First-principles data

Q: What does RPBE//rev-vdW-DF2 give for Ru(hfac)2(CO)2 adsorbed on Ru(0001) precovered with 5.0 H per nm² (1.59 nm² cell, hfac: hexafluoroacetylacetonate) (remark: the same calculation in rev-vdW-DF2 missed its lab check on clean surfaces; the search may have missed a lower arrangement of the layer)?
A: The adsorption energy E_ads (negative = bound) is 1.41 eV and the adsorption energy difference from the bare surface (positive if weaker) is 0.38 eV.

Q: What does HSE06-D3//r²SCAN+rVV10 give for EtOH adsorbed on GaN(10-10), with one OH on each top Ga and one H on each top N (coverage 1.01 per nm², intact) (remark: not checked against measurements)?
A: The adsorption energy (negative if bound) is -0.79 eV.

Task: estimate the r²SCAN+rVV10 result for N₂ on an aminated monoclinic HfO₂(001) slab with 3.8 bridging NH₂ and 3.8 bridging OH per nm² (associative (non-dissociative) adsorption at 0.95 nm⁻²) (remark: not checked against measurements; the surface is metastable, as it has a lower form).
Answer: adsorption energy (negative if bound) -0.25 eV

Q: What does RPBE//rev-vdW-DF2 give for Ir(Me-amd)(CO)2 adsorbed on Ir(111) precovered with 23.6 B per nm² (1.61 nm² cell, Me-amd: N,N'-dimethylacetamidinate) (remark: the same calculation in rev-vdW-DF2 missed its lab check on clean surfaces; the surface itself rearranges; the layer rearranges into a higher form than its reference, and a lower one may exist; the search may have missed a lower arrangement of the layer)?
A: The adsorption energy E_ads (negative = bound) is -1.18 eV and the adsorption energy difference from the bare surface (positive if weaker) is 0.28 eV.

Task: estimate the r²SCAN+rVV10//rev-vdW-DF2 result for cyclo[C(CO)CHCHCHCH] adsorbed on Rh(100) (remark: the same calculation in rev-vdW-DF2 missed its lab check).
Answer: adsorption energy E_ads (negative = bound) -4.42 eV and formation energy relative to H₂O(g), CH₄(g) and H₂(g) 5.92 eV

Task: estimate the ωB97M-V//r²SCAN+rVV10 result for CO2 adsorbed on α-cristobalite SiO2(101) with 4.9 F per nm² (coverage 0.61 per nm², intact) (remark: not checked against measurements).
Answer: adsorption energy (negative if bound) -0.23 eV

Q: What does rev-vdW-DF2//r²SCAN+rVV10 give for AlEt3 adsorbed on Ge(100)-(2×1), with one OH and one H on each dimer, and every OH on the same side of the row (coverage 0.78 per nm², intact) (remark: not checked against measurements; counts from the monomer, though the vapour can be largely dimers; at best metastable, as a reacted form is lower in r2SCAN+rVV10)?
A: The adsorption energy (negative if bound) is -1.48 eV.

Task: estimate the rev-vdW-DF2 result for adsorbed MoBr₄ on the silicon-terminated (110) surface of Mo₃Si already bearing 3.7 N(CH₃)₂ per square nanometer (surface cell area 1.35 nm²) (remark: this method missed its lab check on clean surfaces; the layer rearranges into a higher form than its reference, and a lower one may exist; the search may have missed a lower arrangement of the layer).
Answer: adsorption energy E_ads (negative = bound) -2.25 eV

Q: What does RPBE-D3//r²SCAN+rVV10 give for ZrCp(NMe2)3 adsorbed on bare bixbyite Y2O3(111) (associative (non-dissociative) adsorption at 0.52 nm⁻²) (remark: not checked against measurements)?
A: The adsorption energy (negative if bound) is -2.42 eV.